Computed values

RPBE predicts that an oxygen vacancy close to the Si(001)–SiO<sub>2</sub> interface in structural model 3 (5.7 Å into the amorphous SiO2 from interface 1, total charge 0, reaction: Si-Si + NH3 → Si-NH2 + H-Si) (remark: one path at one site in one model; an end point may not be fully relaxed; may include a change elsewhere in the stack; not checked against measurements) has a final-state energy, E<sub>FS</sub>, with the bare neutral site and NH<sub>3</sub> in the gas phase as the energy zero of -0.18 eV.